{"formula": "a-Ga2O3", "case": "nearest metal to an H on metal at interstitial H (charge -1)", "xc": "LAK ΔSCF on r²SCAN geometries", "remark": "not checked against measurements; a learned potential made the glass; without the cell's charged background, about 0.2 eV higher per unit of positive charge; some sites aren't minima in HSE06; some sites include a lasting rearrangement of the glass; most sites probably have a lower form", "core-level Ga 2p binding-energy shift (relative to its element's mean in the defect-free film, mean over 16 sites where that is Ga) [eV]": -0.35, "core-level Ga 2p binding-energy shift (relative to its element's mean in the defect-free film, lowest of 16 sites where that is Ga) [eV]": -0.86, "core-level Ga 2p binding-energy shift (relative to its element's mean in the defect-free film, highest of 16 sites where that is Ga) [eV]": 0.11, "core-level Ga 2p binding-energy shift (relative to its element's mean in the defect-free film, mean over the 9 sites where it's bonded to 3 O and 1 H) [eV]": -0.21, "core-level Ga 2p binding-energy shift (relative to its element's mean in the defect-free film, mean over the 6 sites where it's bonded to 4 O and 1 H) [eV]": -0.47}
{"formula": "a-InGaZnO4 (low density, 5.53 g/cc)", "case": "Ga atom (with a share of the trapped electrons; neighbours O at 1.84, 1.84, 1.86 and 1.89 Å; nearest metal Ga at 2.70 Å; 2.25 Å from the defect) at an O vacancy (charge 0; the missing O was bonded to 1 In, 1 Ga and 2 Zn; nearest metals In at 1.9 Å, Zn at 2.0 Å, Zn at 2.2 Å, Ga at 2.3 Å and Zn at 3.6 Å)", "xc": "HSE06 ΔSCF on r²SCAN geometries", "remark": "not checked against measurements; a learned potential made the glass", "core-level Ga 2p binding-energy shift (relative to its element's mean in the defect-free film) [eV]": -0.08}
{"formula": "amorphous In-Ga-Zn-O (In:Ga:Zn = 1:1:2)", "case": "Ga atom (neighbours O at 1.79, 1.84, 1.85 and 1.87 Å; nearest metal Zn at 2.63 Å), defect-free, melt-quenched sample 6", "xc": "r²SCAN ΔSCF", "remark": "not checked against measurements; a learned potential made the glass", "core-level Ga 2p binding-energy shift (relative to its element's mean in the defect-free film) [eV]": -0.41}
{"formula": "amorphous In-Ga-Zn-O (In:Ga:Zn = 3:1:1)", "case": "Ga atom (neighbours O at 1.84, 1.88 and 1.89 Å; H at 1.59 Å; nearest metal Ga at 2.88 Å; 1.59 Å from the defect) at an O vacancy holding one H (charge -1; as H on metal; the missing O was bonded to 2 In and 1 Ga; nearest metals Ga at 1.9 Å, In at 2.2 Å, In at 2.5 Å, In at 3.5 Å and In at 3.7 Å)", "xc": "r²SCAN ΔSCF", "remark": "not checked against measurements; a learned potential made the glass; it may ionize in a larger cell; metals trap two of the electrons, and in HSE06 such forms are almost never as stable as charge +1; without the cell's charged background, about 0.2 eV higher per unit of positive charge", "core-level Ga 2p binding-energy shift (relative to its element's mean in the defect-free film) [eV]": 0.10}